gas-phase dissociation AlMeI → AlI + CH3; CCSD(T)//ωB97X-D3(BJ) (remark: not checked against measurements); bond dissociation energy at 0 K: 1.48 eV
gas-phase dissociation Nb(NMe2)4 → Nb(NMe2)3 + NMe2; B2GP-PLYP-D3(BJ)//ωB97X-D3(BJ) (remark: not checked against measurements); bond dissociation energy at 0 K: 3.70 eV